DD-PBE0 on HSE06 geometries gives a complex of an Al substitutional on Si and an Al substitutional on Si in 4H-carborundum (4H polytype, charge 0, spin 1, on the quasi-cubic site of Si and the quasi-cubic site of Si, about Cs symmetry, nucleus: Si with 4 C at 1.86 to 1.90 Å, 3.75 Å from the atom with the most spin) (remark: the ground state is unsure; probably depends on the cell's size; the isotropic part lacks core polarization) an isotropic ²⁹Si hyperfine coupling a of 8.14 MHz and an axial ²⁹Si hyperfine coupling b (A∥ = a + 2b) of -0.34 MHz.
r²SCAN predicts that vacancy-compensated layered hexagonal ZnO (buckling fixed at zero, 8.33 cation% Na, 4.17% of O sites vacant) (zero external stress, random alloy modelled by one Zn44Na4O46 SQS) (remark: not checked against measurements) has an energy relative to the wurtzite phase of 91.0 meV per formula unit.
r2SCAN+rVV10 predicts that an F atom (bonded to B; accepting an H bond from N; one of 3 alike) of intact adsorbed BF3 on TiN(111), with a full layer of NH in the places of the next N (coverage 1.08 per nm²) (remark: an idealized termination) has a bond length F-B of 1.40 Å, a hydrogen-bond length from H to its acceptor (accepted from N) of 2.00 Å and a height above the adsorbate-free surface's top heavy atom of 2.2 Å.
RPBE on rescaled r2SCAN geometries predicts that a free-standing wire, 0.64 nm across and running along [110], of Mo3Al (Pm-3n, cubic) (15 atoms per unit cell, composition Al4Mo11) has a density of states at the Fermi level of 0.825 states/(eV atom).
rev-vdW-DF2 predicts that AlH(CH3)2 adsorbed on Al/Sc-terminated Al3Sc(111) precovered with 2.5 (MeCp) per nm² (slab cell with a surface area of 2.03 nm²) (remark: the surface itself rearranges; the layer rearranges into a higher form than its reference, and a lower one may exist; may include a further rebuilding of the surface) has a shortest bond from adsorbate Al to surface Sc of 2.96 Å, a shortest bond from adsorbate Al to surface Al of 3.00 Å, a shortest bond from adsorbate H to surface Sc of 2.00 Å, a longest Al-C bond length within the adsorbate of 2.01 Å and a Al-H bond length within the adsorbate of 1.69 Å.
LAK on r2SCAN geometries predicts that an O atom (bonded to 1 Ga and 2 Zn; 3.38 Å from the defect) at an O vacancy (charge +2; the missing O was bonded to 4 Zn; nearest metals Zn at 1.8 Å, Zn at 2.1 Å, Zn at 2.4 Å, Zn at 2.5 Å and Ga at 3.0 Å) in a-GaZnO (Ga:Zn = 1:1) (remark: such values missed their lab check; a learned potential made the glass) has a quadrupole coupling C_Q of ¹⁷O of 5.07 MHz.
LDA predicts that Mg,Nb-codoped polar orthorhombic HfO2 (Pca2₁) with 3.12% Mg and 6.25% Nb on the cation sites (unstressed, one Hf29Nb2MgO64 SQS, uniform polarization inversion, SA-type oxygen displacement across the cation planes, Pbcm structure on the path) (remark: the same calculation in r2SCAN+rVV10 missed its lab check; real films switch at far lower fields) has an intrinsic coercive field from the path's steepest slope (forward) of 17.6 MV/cm and an intrinsic coercive field from the path's steepest slope (backward) of 17.8 MV/cm.
GGA-PBEsol gives SiO2 (silicon dioxide) (P42/mnm, tetragonal) (rutile-type, [001] uniaxial tension, all other stress components relaxed) a true tensile stress (at 15% tensile strain) of 54.5 GPa.
RPBE//r2SCAN+rVV10 predicts that the etch step *Zr + *OH + HI(g) → *Zr-I + H2O(g) (HI turning OH into H2O) on m-ZrO2(001) with a bridging OH density of 7.5 nm⁻² (A_cell = 1.07 nm²) (remark: not checked against measurements) has an adsorption energy before reaction (negative if bound) of 0.14 eV, a reaction energy (from the separated reactants to the separated products) of -0.02 eV, a reaction energy (from the separated reactants to the adsorbed products, before desorption) of -0.32 eV and a desorption energy of the gaseous product of 0.30 eV.
HSE06 on r2SCAN+rVV10 geometries gives Pca2₁ ZrO2 with an uncompensated oxygen-vacancy concentration of 1.56% of the O sublattice ((001) film at -2% biaxial strain, Zr32O63 cell, lowest unconstrained path found for polarization reversal in 32 formula units) a calculated band gap (at the transition state) of 2.6 eV.
HSE06 predicts that a Si vacancy near the interface of pseudomorphic Si0.5Ge0.5 on Si(001) (site with 4 bonded Si neighbours, 2.0 Å into Si from interface 1) (remark: one site in one model; a nearby site is lower; a lower state of another sort isn't counted; this method missed its lab check) has an effective correlation energy U (charge +1) of -0.02 eV, an effective correlation energy U (charge 0) of 0.70 eV and an effective correlation energy U (charge -1) of 0.07 eV.
harmonic transition-state theory on RPBE//rev-vdW-DF2 predicts that the reaction Ta(CH3)3Cl2* → Ta(CH2)(CH3)2Cl2* + H* on Al-terminated Al3Ta(110) precovered with 5.0 C2H5 per nm² (1.4 nm² cell) (remark: the layer rearranges into a higher form than its reference, and a lower one may exist; a lower path may have been missed; may be too fast, as any rise to the separated fragments isn't counted; the reactant is unbound in this method, so this means little) has a log10 of the forward rate constant in s⁻¹ (200 °C) of -23.7, a log10 of the forward rate constant in s⁻¹ (300 °C) of -17.6 and a log10 of the forward rate constant in s⁻¹ (400 °C) of -13.3.
HSE06 on r2SCAN+rVV10 geometries gives wurtzite-structure AlN with 6.25% cation-site occupancy by zirconium and 2.08% charge-compensating metal-site vacancies ((0001) thin film, -1% epitaxial strain, one Al44Zr3N48 SQS supercell, lowest unconstrained path found for ferroelectric switching of 48 f.u.) (remark: not checked against measurements) a switching barrier of 72.8 meV per formula unit.
HSE06-D3(BJ) on r2SCAN+rVV10 geometries gives a bilayer of ZrSSe (S-Zr-Se from the bottom) on SnSe2 in AbC BaC stacking (sites lettered from the bottom, anions in capitals, strained to a common lattice) (remark: not checked against measurements) an electrostatic potential step (vacuum above minus below) of -85.7 mV.
rev-vdW-DF2 gives the reaction MoCl4* + H* → MoCl3* + HCl* on Mo(321) precovered with 10.8 H per nm² (slab cell with a surface area of 1.11 nm²) (remark: this method missed its lab check on clean surfaces' barriers; an adsorbed state may be short-lived; it may split as it lands; the layer rearranges into a higher form than its reference, and a lower one may exist; only an estimate, as no saddle converged) an activation barrier from the separately adsorbed reactants of 2.05 eV.
r2SCAN ΔSCF predicts that a Ga atom (with a share of the trapped electrons; neighbours O at 1.80, 1.83, 1.85 and 1.88 Å; nearest metal Ga at 2.90 Å; 2.29 Å from the defect) at an O vacancy (charge 0; the missing O was bonded to 4 Ga; nearest metals Ga at 2.0 Å, Ga at 2.1 Å, Ga at 2.3 Å, Ga at 2.3 Å and Ga at 3.1 Å) in amorphous Ga2O3 (remark: not checked against measurements; a learned potential made the glass) has a core-level Ga 2p binding-energy shift (relative to its element's mean in the defect-free film) of 0.22 eV.
TASK gives interstitial C near the interface of Al2O3 on 4H-SiC(0001) (3.1 Å into the amorphous Al2O3 from interface 1, the Si face, (0001), of 4H-SiC against Al2O3, bonded to 1 Al + 2 O at charge +2, bonded to 4 Al at charge -4) (remark: one site in one model; a metastable level in HSE06; includes a wider rearrangement of the stack; the defect moves or rebonds away from this site; its depth differs with its charge; the same calculation in HSE06 missed its lab check) a transition level above valence band of 4H-SiC (-2/-3) of 0.85 eV.
LAK on r2SCAN geometries gives an O atom (bonded to 2 In and 1 Zn; 3.24 Å from the defect) at interstitial H (charge -1; as H on metal; nearest metals Zn at 1.7 Å, In at 1.8 Å, Zn at 2.7 Å, Zn at 2.8 Å and Zn at 3.0 Å) in amorphous 2:1:3 indium-gallium-zinc oxide (remark: such values missed their lab check; a learned potential made the glass; usually not the lowest form at this charge; includes a lasting rearrangement of the glass) a quadrupole coupling C_Q of ¹⁷O of 4.27 MHz.
r2SCAN ΔSCF on r2SCAN+rVV10 geometries predicts that a C atom (in C8H12Pt; bonded to 3 C) of reacted Pt(MeCp)Me3 (split into C9H15Pt (on N and Si) and H (on N)) on clean (0001) surface of β-Si3N4 (at a coverage of 0.67/nm²) (remark: not checked against measurements; the surface is metastable, as it has a lower form; other products may be lower) has an initial-state part of the C 1s shift (relative to C bonded to 3 C and Pt in gaseous Pt(MeCp)Me3) of 1.27 eV.
rev-vdW-DF2 predicts that an ordered monolayer of the carboxylic acid C13H26O2 (R-COOH → RCOO* + ½ H2, R = dodecyl) on (0001) face of bare titanium (remark: not checked against measurements; r2SCAN+rVV10's magnetism here may be an artefact; a small difference, which magnifies errors; at one density or more, a carboxylate has bent over, and binds through its carbon too; at one density or more, without spin, though the layer may be magnetic) has a reaction energy per added molecule (on going from 3.85 to 4.49 per nm², negative if favourable) of -5.7 eV and a reaction energy per added molecule (on going from 4.49 to 5.39 per nm², negative if favourable) of -3.6 eV.
rev-vdW-DF2 gives SiH3 adsorbed on Rh(111) precovered with 2.5 Me-amd per nm² (1.57 nm² cell, Me-amd: N,N'-dimethylacetamidinate) (remark: this method missed its lab check on clean surfaces; a bond is so stretched that an adsorbate may be little more than its pieces) a formation energy (against SiH4(g) and H2(g)) of -2.31 eV.
optB88-vdW//rev-vdW-DF2 gives the reaction SiF3N(CH3)2* → SiF2N(CH3)2* + F* on Si-terminated ZrSi2(021) (axes c < a < b) (remark: the same calculation in rev-vdW-DF2 missed its lab check) an activation barrier from the adsorbed reactant of 0.42 eV and an energy of the transition state relative to the gas-phase reactant of -0.19 eV.
RPBE gives Ta at the [-111] Σ13 (431) symmetric tilt grain boundary in fcc Cu (Γ = 1/0.98 atoms/nm²) (remark: only its sign in r2SCAN was checked against measurements) a Rice-Wang change in the work of separation per solute atom (negative if embrittling) (solute left where the cleavage finds it) of 1.07 eV.
r²SCAN predicts that a Zn atom (bonded to 5 O; 3.71 Å from the defect) at interstitial H (charge -1; as a hydroxyl; nearest metals Zn at 2.3 Å, In at 2.4 Å, Zn at 2.5 Å, Zn at 2.6 Å and In at 3.1 Å) in a-InZnO (In:Zn = 1:2) (remark: such values missed their lab check; a learned potential made the glass; it may ionize in a larger cell; metals trap two of the electrons, and in HSE06 such forms are almost never as stable as charge +1; includes a lasting rearrangement of the glass; the sign means little, as η is near 1) has a quadrupole coupling C_Q of ⁶⁷Zn of -22.9 MHz and a field-gradient asymmetry η of 0.94.